1. YbCoGa5 (space group P4/mmm): r²SCAN interband imaginary permittivity ε″ at 0.5 eV 40, interband imaginary permittivity ε″ at 0.75 eV 35, interband imaginary permittivity ε″ at 1 eV 30, interband imaginary permittivity ε″ at 1.25 eV 29, interband imaginary permittivity ε″ at 1.5 eV 26, interband imaginary permittivity ε″ at 2 eV 25
2. Ca2Pd3Ge2 (space group C2/m): r²SCAN interband imaginary permittivity ε″ at 0.5 eV 30, interband imaginary permittivity ε″ at 0.75 eV 49, interband imaginary permittivity ε″ at 1 eV 36, interband imaginary permittivity ε″ at 1.25 eV 31, interband imaginary permittivity ε″ at 1.5 eV 21, interband imaginary permittivity ε″ at 2 eV 12
3. Nd2Mn3Cu9P7 (space group P-6): r²SCAN interband imaginary permittivity ε″ at 3 eV 15, interband imaginary permittivity ε″ at 5 eV 8.4
4. HoRu2Ge2 (space group I4/mmm): r²SCAN interband imaginary permittivity ε″ at 3 eV 9.4, interband imaginary permittivity ε″ at 5 eV 8.7